First-principles data

interstitial hydrogen in amorphous indium tin oxide (In:Sn = 9:1), charge -1, hydroxyl O bonded to In at 2.14, 2.35 and 2.45 Å, next O at 1.73 Å from H by r2SCAN (remark: a learned potential made the glass; this method's wavenumbers just missed their lab check) -> harmonic vibrational frequency of the O-H stretch 3286 cm^-1, O-H bond length 0.986 Å, QB(H) 0.60 e
H_i in a-In-Ga-Sn-O (In:Ga:Sn = 1:1:1), -1 charge, hydroxyl H on an O linked to Sn at 2.16 Å and In at 2.30, 2.38 Å, next O at 2.04 Å from H by r2SCAN (remark: a learned potential made the glass; this method's wavenumbers just missed their lab check) -> harmonic vibrational frequency of the O-H stretch 3432 cm^-1, O-H bond length 0.982 Å, QB(H) 0.60 e
H_i in a-In-W-Zn-O (In:W:Zn = 3:1:2), +1 charge, hydroxyl H on an O linked to Zn at 2.04 Å and In at 2.16, 2.18 Å, next O at 1.91 Å from H by r2SCAN (remark: a learned potential made the glass; this method's wavenumbers just missed their lab check) -> harmonic vibrational frequency of the O-H stretch 3582 cm^-1, O-H bond length 0.973 Å, QB(H) 0.58 e
H_i in a-In-Sn-Zn-O (In:Sn:Zn = 4:1:1), charge -1, hydroxyl O bonded to In at 2.24, 2.30 and 2.37 Å, next O at 1.74 Å from H by r2SCAN (remark: a learned potential made the glass; this method's wavenumbers just missed their lab check) -> harmonic vibrational frequency of the O-H stretch 3380 cm^-1, O-H bond length 0.981 Å, QB(H) 0.60 e